Calculated properties

We ran r2SCAN+rVV10 on fcc Co(100)/cubic LuS(100) and found that its work of separation is 2.20 J/m², its shortest nearest-neighbour distance across the interface is 2.47 Å and its work function of Co minus that of LuS is 2.20 eV.
When bcc Li(100)/orthorhombic SrSn(010), lattice match 2 is calculated with r2SCAN+rVV10, the work of separation is 0.667 J/m², the shortest nearest-neighbour distance across the interface is 2.78 Å and the work function of Li minus that of SrSn is 0.955 eV.
When Amm2 BaTiO3(010) on P61 In2Se3(10-10) is calculated with r2SCAN+rVV10, the work of separation is 0.670 J/m², the shortest nearest-neighbour distance across the interface is 2.10 Å and the interface dipole potential is -1.33 eV.
When body-centered tetragonal In(001)/rhombohedral Bi(01-12), lattice match 4 is calculated with r2SCAN+rVV10, the work of separation is 0.730 J/m², the shortest nearest-neighbour distance across the interface is 3.15 Å and the work function of In minus that of Bi is 0.0629 eV.
When perovskite LaLuO3(100)/tetragonal AlGaAs2(112) [zincblende (110)] is calculated with r2SCAN+rVV10, the work of separation is 1.72 J/m², the shortest nearest-neighbour distance across the interface is 1.77 Å and the interface dipole potential is -1.32 eV.
We ran r2SCAN+rVV10 on Fm-3m TiN(100) on Fm-3m CaF2(110) (remark: this method failed a lab check: work of separation) and found that its work of separation is 0.744 J/m².
When cubic InSb(110)/orthorhombic La2TiO5(001) is calculated with r2SCAN+rVV10, the work of separation is 0.666 J/m², the shortest nearest-neighbour distance across the interface is 2.03 Å and the interface dipole potential is 1.36 eV.
When hexagonal SrAg5(0001)/cubic PbS(100) is calculated with r2SCAN+rVV10 (remark: this method failed a lab check: work of separation), the work of separation is 0.998 J/m².
When Fm-3m TiN(100) on I4/mmm Ca4Bi2O(001) is calculated with r2SCAN+rVV10 (remark: this method failed a lab check: work of separation), the work of separation is 0.712 J/m².
When cubic HfC(100)/fcc Cu(111), lattice match 4 is calculated with r2SCAN+rVV10, the work of separation is 2.48 J/m², the shortest nearest-neighbour distance across the interface is 2.05 Å and the work function of HfC minus that of Cu is -0.681 eV.
When rhombohedral KLaO2(0001)/cubic K2O(111) is calculated with r2SCAN+rVV10, the work of separation is 0.630 J/m², the shortest nearest-neighbour distance across the interface is 2.54 Å and the interface dipole potential is -0.851 eV.
When tetragonal Mn2Au(110)/orthorhombic SiS2(010) is calculated with r2SCAN+rVV10 (remark: this method failed a lab check: work of separation), the work of separation is 0.611 J/m².